Compound & Case & Theory & Remark & dTS(C–C) of the breaking bond [Å] & ν_imag of the transition state (magnitude, slab frozen) [1/cm] & net adsorbate charge at the transition state from Bader analysis [e] & Zero-point vibrational energy correction to the forward reaction barrier [eV] \\
\hline
the reaction CCHCHCHC* → CHCHCHC* + C* on Ru/Si-terminated CsCl-type RuSi(110) precovered with 14.4 Si per nm² & 0.97 nm² cell & rev-vdW-DF2 & the barrier may be too high, as the path starts above the reactants' lowest state; the surface itself rearranges; the layer rearranges into a higher form than its reference, and a lower one may exist & 2.43 & 226 & -4.71 & -0.08 \\